Calculated properties

Calculations on a (110)-oriented MgHg3Te4 surface (Pmn21) (HgTe-terminated, with HgTe, HgTe and MgTe beneath, from the bulk band edges) with r2SCAN+rVV10 yield a CBM depth below vacuum of 4.86 eV.
With HSE06, we obtain for Te on Bi's site in Bi2WO4(TeO3)2 (C2/c) a (+/3-) CTL above the VBM of 3.12 eV and a (+/3-) CTL below the CBM of 0.79 eV.